DFT results

the RuO$_{4}$/Si$_{2}$H$_{6}$ thermal ALD process for Ru on Ru(10$\bar{1}$1) (doses: 10 Pa for 2 s then 100 Pa for 10 s, with 5 s purges) was studied in a mean-field microkinetic model on rev-vdW-DF2 (worse than guessing on published processes) (remark: this model missed its lab check; no growth of Ru, with solid SiO2 favoured; that may be false, as this functional puts deposition too far uphill), where its net growth per cycle (GPC) of Ru at 100 °C equals 0.00 atoms/nm², its net growth per cycle (GPC) of Ru at 200 °C equals 0.00 atoms/nm² and its net growth per cycle (GPC) of Ru at 300 °C equals 0.00 atoms/nm².